According to HSE06 hybrid DFT, an AgInSeTe(010) slab (Cc) (thickness t = 8.8 Å) has a surface energy of 0.3 J/m2.